Computed values

Within HISS, the (100) surface of Mn2ZrWO8 [Cmmm] (9.7 Å film) (remark: not the ground state) is found to have an electron affinity (EA) of 5.15 eV.